First-principles data

| Formula | Theory | Remark | Segregation energy relative to the most stable site in bulk Ag (negative = favourable) [eV] |
|---|---|---|---|
| grain boundary diffusion of Ni along the Σ5 (310)[001] symmetric tilt grain boundary in fcc Ag | PBEsol | the same calculation in r2SCAN missed its lab check | -0.28 |